DFT results

HSE06 run on CdHgSTe (I2_12_12_1), V_Hg⁰, 32-atom cell, from the pure elements (remark: doubtful: it includes the strain energy of another functional's geometry) finished: defect formation energy = 2.72 eV
r2SCAN run on Ba3Zn2Ge4 (C2/m), (001) slab, 8.9 Å film finished: work function = 3.34 eV
PBEsol run on MgGa2 (Fd-3m), V_Mg⁰, 48-atom cell, Ga-rich finished: defect formation energy = 0.56 eV
r²SCAN+rVV10 run on GaAl3P2As2 (P3m1), (11-20) slab, 7.9 Å film finished: electron affinity = 3.76 eV
sX-LDA run on K2LaYO4 (P2/m) finished: theoretical widest gap near the Fermi level = 4.774 eV, theoretical gap between filled and empty levels = 4.774 eV
r2SCAN run on K2Na2SSe (P4mm), As_S, 1 in 4 finished: substitution energy = 3.14 eV
r2SCAN run on InNiSb (F-43m), (110) surface, 6.6 Å film finished: work function = 4.61 eV
LDA run on vanadium(III) nitride (VN) (I4_1md), (110) slab, 5.6 Å film finished: work function = 3.67 eV [experimental value: VN (Fm-3m): work function 2.75 eV (thermionic emission)]